Simulation summary

BaCa2ZnSnSiO8 (space group P3); rigid-ion Morse (force field); elastic stiffness constant C11: 117.0 GPa; elastic stiffness constant C12: 87.21 GPa; elastic stiffness constant C13: 40.09 GPa; elastic stiffness constant C33: 191.8 GPa; elastic stiffness constant C44: 23.66 GPa
fcc Ta; optB88-vdW (remark: doubtful: the cell is unstable against strain in DFT); elastic stiffness constant C11: 112.0 GPa; elastic stiffness constant C12: 230.7 GPa; elastic stiffness constant C44: 54.89 GPa
NaAlS2 (space group #166); PBEsol+U (remark: doubtful: the cell is unstable against strain in DFT); elastic stiffness constant C11: 100.7 GPa; elastic stiffness constant C12: 28.72 GPa; elastic stiffness constant C13: 16.12 GPa; elastic stiffness constant C33: 176.2 GPa; elastic stiffness constant C44: -23.46 GPa
Sr2Al2O5 (space group #123); rigid-ion Morse (force field); elastic stiffness constant C11: 173.6 GPa; elastic stiffness constant C12: 201.2 GPa; elastic stiffness constant C13: 76.14 GPa; elastic stiffness constant C33: 216.4 GPa; elastic stiffness constant C44: 71.57 GPa
In2Ga2NAs3 (space group #156); SevenNet-l3i5 (machine-learned potential); elastic stiffness constant C11: -223.8 GPa; elastic stiffness constant C12: 351.3 GPa; elastic stiffness constant C13: 42.11 GPa; elastic stiffness constant C33: 123.8 GPa; elastic stiffness constant C44: 12.03 GPa
Y2CoMoO6 (space group #148); PBEsol (remark: not the ground state); elastic stiffness constant C11: 234.3 GPa; elastic stiffness constant C12: 216.7 GPa; elastic stiffness constant C13: 117.4 GPa; elastic stiffness constant C33: 184.7 GPa; elastic stiffness constant C44: 30.08 GPa
PtRh3Al4 (space group #229); PBEsol (remark: doubtful: the cell is unstable against strain in DFT); elastic stiffness constant C11: 169.5 GPa; elastic stiffness constant C12: 229.6 GPa; elastic stiffness constant C44: 113.1 GPa
Cu6Sn (space group #166); GFN1-xTB (tight binding); elastic stiffness constant C11: 148.2 GPa; elastic stiffness constant C12: 81.35 GPa; elastic stiffness constant C13: 61.64 GPa; elastic stiffness constant C33: 161.1 GPa; elastic stiffness constant C44: 16.23 GPa
Li2Se (space group Pn-3m); r2SCAN (remark: doubtful: the cell is unstable against strain in DFT); elastic stiffness constant C11: 17.46 GPa; elastic stiffness constant C12: 21.37 GPa; elastic stiffness constant C44: 5.58 GPa
TiCoPtZn (space group #216), with the lattice vectors of TiCoNiZn; PET-OMat-S (machine-learned potential); elastic stiffness constant C11: 269.4 GPa; elastic stiffness constant C12: 301.5 GPa; elastic stiffness constant C44: 136.9 GPa
TiVSi (space group #129); r2SCAN (remark: doubtful: the cell is unstable against strain in DFT); elastic stiffness constant C11: 191.3 GPa; elastic stiffness constant C12: 205.4 GPa; elastic stiffness constant C13: 88.73 GPa; elastic stiffness constant C33: 370.9 GPa; elastic stiffness constant C44: 103.7 GPa
Fe4Co3 (space group #139); SevenNet-0 (machine-learned potential); elastic stiffness constant C11: 102.5 GPa; elastic stiffness constant C12: 113.3 GPa; elastic stiffness constant C13: 88.65 GPa; elastic stiffness constant C33: 123.1 GPa; elastic stiffness constant C44: 65.37 GPa
KTl2TaSe4 (space group I-42m); PET-OMat-S (machine-learned potential); elastic stiffness constant C11: 42.39 GPa; elastic stiffness constant C12: 7.22 GPa; elastic stiffness constant C13: 8.06 GPa; elastic stiffness constant C33: 26.15 GPa; elastic stiffness constant C44: -0.50 GPa
Co4AgRu5 (space group #123), with the lattice vectors of Co4AgAl5; r2SCAN (remark: doubtful); elastic stiffness constant C11: 243.5 GPa; elastic stiffness constant C12: 194.1 GPa; elastic stiffness constant C13: 250.2 GPa; elastic stiffness constant C33: 284.8 GPa; elastic stiffness constant C44: 173.0 GPa
InCu2Sb (space group #123); r2SCAN (remark: doubtful: the cell is unstable against strain in DFT); elastic stiffness constant C11: 83.39 GPa; elastic stiffness constant C12: 97.06 GPa; elastic stiffness constant C13: 48.64 GPa; elastic stiffness constant C33: 134.8 GPa; elastic stiffness constant C44: -4.53 GPa
MgTaPt2 (space group Fm-3m); MACE-MPA-0 (machine-learned potential); elastic stiffness constant C11: 129.8 GPa; elastic stiffness constant C12: 184.0 GPa; elastic stiffness constant C44: 36.06 GPa
Mg2SiO4 (space group #139); PBEsol; elastic stiffness constant C11: 313.1 GPa; elastic stiffness constant C12: 105.1 GPa; elastic stiffness constant C13: 145.9 GPa; elastic stiffness constant C33: 343.4 GPa
CFN (space group #107); rVV10; elastic stiffness constant C11: 10.59 GPa; elastic stiffness constant C12: 10.39 GPa; elastic stiffness constant C13: 2.92 GPa; elastic stiffness constant C33: 33.35 GPa; elastic stiffness constant C44: 0.19 GPa
Hf3Ti3Ir2 (space group #155); MACE-MPA-0 (machine-learned potential) (remark: doubtful: it relaxed to a cell whose proportions differ from the given one's by over 8%); elastic stiffness constant C11: 170.2 GPa; elastic stiffness constant C12: 108.6 GPa; elastic stiffness constant C13: 129.5 GPa; elastic stiffness constant C33: 176.9 GPa; elastic stiffness constant C44: -2.29 GPa
PdAlSn (space group #160); PET-OMat-S (machine-learned potential); elastic stiffness constant C11: 82.77 GPa; elastic stiffness constant C12: 68.57 GPa; elastic stiffness constant C13: 55.44 GPa; elastic stiffness constant C33: 149.7 GPa; elastic stiffness constant C44: -6.75 GPa
Pb2Sc2O5 (space group #123); SevenNet-0 (machine-learned potential); elastic stiffness constant C11: 108.5 GPa; elastic stiffness constant C12: 196.8 GPa; elastic stiffness constant C13: 73.59 GPa; elastic stiffness constant C33: 136.3 GPa; elastic stiffness constant C44: 30.86 GPa
MoRu (space group #221); PET-OMat-S (machine-learned potential) (remark: doubtful: the cell is unstable against strain in DFT); elastic stiffness constant C11: 47.88 GPa; elastic stiffness constant C12: 351.6 GPa; elastic stiffness constant C44: 80.51 GPa
TiIr2Al (space group #225); rVV10 (remark: doubtful: the cell is unstable against strain in DFT); elastic stiffness constant C11: 51.39 GPa; elastic stiffness constant C12: 299.4 GPa; elastic stiffness constant C44: 102.5 GPa
ScAu4Sn (space group F-43m); SevenNet-0 (machine-learned potential); elastic stiffness constant C11: 108.0 GPa; elastic stiffness constant C12: 95.27 GPa; elastic stiffness constant C44: -15.88 GPa